First-principles data

Task: estimate the DFT (r2SCAN) result for an In atom (bonded to 5 O; to 6 O without the defect; 2.39 Å from the defect) at an O vacancy (charge 0; the missing O was bonded to 2 In and 2 Zn; nearest metals Zn at 1.5 Å, Zn at 1.9 Å, In at 1.9 Å, In at 2.4 Å and Ga at 3.5 Å) in InGaZnO<sub>4</sub> (amorphous, quench rate = 270 K/ps) (remark: such values missed their lab check, which had only other elements; a learned potential made the glass).
Answer: QCC C_Q for In-115 286 MHz and quadrupolar asymmetry parameter η<sub>Q</sub> 0.45